Computed values

formula, system, theory, remark, result
gaseous PHCl2, name: dichlorophosphine, binary-encounter-Bethe (BEB) theory on G0W0 levels//ωB97X-D3(BJ), not checked against measurements, electron energy at the peak of the ionization cross section 66 eV
"SiO₂(101) (α-cristobalite, 4.9 single silanols/nm²)", "reaction O-Si(SiCl3)Cl2* + tBuOH → O-Si(SiCl3)Cl(OtBu)* + HCl (co-reactant's ligand exchange; following O-H* + Si2Cl6 → O-Si(SiCl3)Cl2* + HCl; the grafted Si is bonded to one O of the surface; SiCl3 = trichlorosilyl), 1.63 nm² cell", r2SCAN+rVV10, this method missed its lab check on barriers; a higher saddle may lie on the way, "activation barrier (from the adsorbed state) 0.66 eV; transition-state energy (relative to the separated reactants) -0.23 eV; reverse barrier (from the adsorbed products) 0.62 eV; overall barrier (largest rise from any state to a later one, desorption included) 0.66 eV"
amorphous InZnO_x (In/Zn = 1/1), "In atom (bonded to 5 O and 1 H; to 6 O without the defect; 2.08 Å from the defect) at an O vacancy holding one H (charge +1; as H on metal; the missing O was bonded to 2 In and 2 Zn; nearest metals Zn at 1.9 Å, In at 2.1 Å, Zn at 2.6 Å, In at 3.0 Å and In at 3.6 Å)", HSE06 on r2SCAN geometries, "such values missed their lab check, which had only other elements; a learned potential made the glass", quadrupole coupling C_Q of ¹¹⁵In 205 MHz
gas-phase NH₃ activation by Mo(CH₂CHCHCH₂)₂ through oxidative addition to yield MoH(CH₂CHCHCH₂)₂(NH₂), -, PW6B95-D3(BJ)//ωB97X-D3(BJ), the same calculation in ωB97M-V missed its lab check on activation energies, "activation enthalpy at 298 K (from separated reactants, singlet path) 8.7 kJ/mol"